First-principles data

We ran r2SCAN+rVV10 shifted to the HSE06 gap on NbIBrCl2 [Immm] and found that its zero-frequency electronic refractive index is 2.39, its optical dielectric constant is 5.70, its index of refraction at 589 nm is 2.67, its long-wavelength birefringence is 0.212, its Δn(589 nm) is 0.357 and its direct-transition absorption onset at α = 1 × 10⁴ cm⁻¹ is 2.36 eV. When Cu₂HgS₂SiTe₂ [C2] is calculated with r2SCAN meta-GGA, the second-order elastic constant C46 is 0.8 GPa. When copper ultraphosphate [P1̄] is calculated with r2SCAN+U, the theoretical energy band gap is 3.0 eV. When SRO [Cmcm] is calculated with r2SCAN meta-GGA, the VB1–VB2 splitting in the spin channel of the VBM is 0.00 eV. When K₂PbNp₃S₈ (potassium lead neptunium sulfide) [R3m] is calculated with r2SCAN+rVV10, the per-atom electron population of the occupied Np(5f) states is 3.9, the occupied Np 5f band centre relative to the VBM is -0.75 eV, the per-atom electron population of the occupied S(3p) states is 4.6 and the occupied S 3p band centre relative to the VBM is -1.98 eV. When Sn3S2Cl2 [C2/m] is calculated with r2SCAN+rVV10, the electron band mass is 0.27 m₀. We ran r2SCAN+rVV10 on C₆H₁₈FeHgN₄Sb₂Se₅ [P1̄] and found that its second-order elastic constant C44 is 7.5 GPa, its second-order elastic constant C55 is 8.0 GPa, its second-order elastic constant C66 is 8.0 GPa, its second-order elastic constant C14 is 0.1 GPa, its second-order elastic constant C15 is -2.0 GPa and its second-order elastic constant C16 is -1.4 GPa. When intermetallic Sr₄AgAu [P4/mmm] is calculated with r2SCAN meta-GGA, the ρ × λ (worst axis) is 26.8 ×10⁻¹⁶ Ω m².